We ran PET-OMat-S (machine-learned potential) on MnBeSe2 [I-42d] (remark: not the ground state) and found that its elastic constant C44 is 33.41 GPa, its Poisson's ratio (Hill average) is 0.318, its longitudinal speed of sound in a polycrystal is 4.686 km/s, its transverse speed of sound in a polycrystal is 2.419 km/s and its elastic Debye temperature is 291.6 K.
We ran BEEF-vdW on cubic AlPd3 [Pm-3m] and found that its elastic constant C44 is 77.67 GPa, its Poisson's ratio (Hill average) is 0.352, its longitudinal speed of sound in a polycrystal is 4.776 km/s, its transverse speed of sound in a polycrystal is 2.281 km/s and its elastic Debye temperature is 308.4 K.
We ran EAM (force field) on Ni8Al [I4/mmm] and found that its elastic constant C44 is 100.6 GPa, its Poisson's ratio (Hill average) is 0.305, its longitudinal speed of sound in a polycrystal is 5.557 km/s, its transverse speed of sound in a polycrystal is 2.946 km/s and its elastic Debye temperature is 436.1 K.
We ran MACE-MPA-0 (machine-learned potential) on Ba2Mo2NO5 [P4/mmm] and found that its elastic constant C44 is 61.07 GPa, its Poisson's ratio (Hill average) is 0.308, its longitudinal speed of sound in a polycrystal is 5.564 km/s, its transverse speed of sound in a polycrystal is 2.930 km/s and its elastic Debye temperature is 402.8 K.
When tetragonal Ba6SiGeO2 [P4/mmm] is calculated with HSE06 hybrid DFT, the elastic constant C44 is 27.59 GPa, the Poisson's ratio (Hill average) is 0.222, the longitudinal speed of sound in a polycrystal is 3.938 km/s, the transverse speed of sound in a polycrystal is 2.354 km/s and the elastic Debye temperature is 247.2 K.
We ran r2SCAN meta-GGA on Rh3Ni5 [I-4m2] (remark: doubtful) and found that its elastic constant C44 is 142.6 GPa, its Poisson's ratio (Hill average) is 0.297, its longitudinal speed of sound in a polycrystal is 5.909 km/s, its transverse speed of sound in a polycrystal is 3.176 km/s and its elastic Debye temperature is 460.8 K.
We ran DFT (PBEsol) on rhombohedral FeCaSb2O6 [R3] and found that its elastic constant C44 is 50.87 GPa, its largest spin moment on one atom is 3.637 μB, its transverse speed of sound in a polycrystal is 2.369 km/s and its elastic Debye temperature is 334.7 K.
When rhombohedral As4Te2S [R-3m] is calculated with rVV10, the elastic constant C44 is 25.81 GPa and the Poisson's ratio (Hill average) is 0.252.
When PdNi2Si6 [I4/mmm] is calculated with MACE-MPA-0 (machine-learned potential), the elastic constant C44 is 24.84 GPa, the Poisson's ratio (Hill average) is 0.406, the longitudinal speed of sound in a polycrystal is 6.128 km/s, the transverse speed of sound in a polycrystal is 2.444 km/s and the elastic Debye temperature is 338.4 K.
We ran AM05 on cubic In2Rh [Fm-3m] and found that its elastic constant C44 is 32.31 GPa, its Poisson's ratio (Hill average) is 0.364, its longitudinal speed of sound in a polycrystal is 4.101 km/s, its transverse speed of sound in a polycrystal is 1.896 km/s and its elastic Debye temperature is 231.6 K.
We ran PET-OMat-S (machine-learned potential) on tetragonal CuKH3 [I4/mmm] (constrained to the KAuH3 lattice) and found that its elastic constant C44 is 9.55 GPa, its Poisson's ratio (Hill average) is -0.017, its longitudinal speed of sound in a polycrystal is 2.542 km/s, its transverse speed of sound in a polycrystal is 1.812 km/s and its elastic Debye temperature is 235.8 K.
We ran HSE06+D3 on Ne [Fm-3m] (remark: doubtful: the pseudopotential, basis or grid may have caused an error) and found that its elastic constant C44 is 3.09 GPa.
We ran SevenNet-0 (machine-learned potential) on hexagonal Cu2YMg [P63/mmc] and found that its elastic constant C44 is 31.08 GPa, its Poisson's ratio (Hill average) is 0.339, its longitudinal speed of sound in a polycrystal is 4.590 km/s, its transverse speed of sound in a polycrystal is 2.263 km/s and its elastic Debye temperature is 284.1 K.
When tetragonal GaAgSe2 [P-4m2] is calculated with vdW-DF3-opt2, the elastic constant C44 is 20.17 GPa, the Poisson's ratio (Hill average) is 0.368, the longitudinal speed of sound in a polycrystal is 3.706 km/s, the transverse speed of sound in a polycrystal is 1.694 km/s and the elastic Debye temperature is 194.4 K. As measured, GaAgSe2 (chalcopyrite, I-42d) has a Debye temperature of 156 K.
We ran PET-OMat-S (machine-learned potential) on rhombohedral TiBaP2 [R-3m] (constrained to the BaHfP2 lattice) and found that its elastic constant C44 is 41.07 GPa, its Poisson's ratio (Hill average) is 0.229, its longitudinal speed of sound in a polycrystal is 4.834 km/s, its transverse speed of sound in a polycrystal is 2.865 km/s and its elastic Debye temperature is 324.3 K.
When Ba2BiI [P4/mmm] is calculated with PET-OMat-S (machine-learned potential), the elastic constant C44 is 7.20 GPa, the Poisson's ratio (Hill average) is 0.278, the longitudinal speed of sound in a polycrystal is 2.646 km/s, the transverse speed of sound in a polycrystal is 1.466 km/s and the elastic Debye temperature is 135.3 K.
We ran MACE-MPA-0 (machine-learned potential) on Ge4SnS4Te [R3m] (remark: doubtful: it relaxed to a cell whose proportions differ from the given one's by over 8%) and found that its elastic constant C44 is 18.77 GPa, its Poisson's ratio (Hill average) is 0.315, its longitudinal speed of sound in a polycrystal is 3.498 km/s, its transverse speed of sound in a polycrystal is 1.819 km/s and its elastic Debye temperature is 211.2 K.
We ran PET-OMat-S (machine-learned potential) on Zr5Cu2Zn [I4/mmm] and found that its elastic constant C44 is 52.47 GPa, its Poisson's ratio (Hill average) is 0.324, its longitudinal speed of sound in a polycrystal is 4.576 km/s, its transverse speed of sound in a polycrystal is 2.336 km/s and its elastic Debye temperature is 291.9 K.
When hexagonal Pd2Ir7 [P-62m] is calculated with PET-OMat-S (machine-learned potential), the elastic constant C44 is 61.63 GPa, the Poisson's ratio (Hill average) is 0.395, the longitudinal speed of sound in a polycrystal is 4.375 km/s, the transverse speed of sound in a polycrystal is 1.821 km/s and the elastic Debye temperature is 249.9 K.
We ran SevenNet-l3i5 (machine-learned potential) on tetragonal Li4Au [I4/m] and found that its elastic constant C44 is 17.50 GPa, its Poisson's ratio (Hill average) is 0.347, its longitudinal speed of sound in a polycrystal is 2.885 km/s, its transverse speed of sound in a polycrystal is 1.397 km/s and its elastic Debye temperature is 183.8 K.
We ran PET-OMat-S (machine-learned potential) on tetragonal FeTaTi2 [I4/mmm] and found that its elastic constant C44 is 63.61 GPa, its Poisson's ratio (Hill average) is 0.331, its longitudinal speed of sound in a polycrystal is 5.016 km/s, its transverse speed of sound in a polycrystal is 2.522 km/s and its elastic Debye temperature is 338.5 K.
We ran PET-OMat-S (machine-learned potential) on tetragonal Au2Ni5FeN2 [I4/mmm] and found that its elastic constant C44 is 59.97 GPa, its Poisson's ratio (Hill average) is 0.350, its longitudinal speed of sound in a polycrystal is 4.924 km/s, its transverse speed of sound in a polycrystal is 2.362 km/s and its elastic Debye temperature is 351.8 K.
When hexagonal Ir3Re [P63/mmc] is calculated with r2SCAN meta-GGA, the elastic constant C44 is 123.6 GPa, the Poisson's ratio (Hill average) is 0.305, the longitudinal speed of sound in a polycrystal is 5.303 km/s, the transverse speed of sound in a polycrystal is 2.808 km/s and the elastic Debye temperature is 385.4 K.
We ran MACE-MPA-0 (machine-learned potential) on rhombohedral ordered ScSe0.2Te0.8 [R-3m] and found that its elastic constant C44 is 45.44 GPa, its Poisson's ratio (Hill average) is 0.296, its longitudinal speed of sound in a polycrystal is 4.269 km/s, its transverse speed of sound in a polycrystal is 2.299 km/s and its elastic Debye temperature is 262.8 K.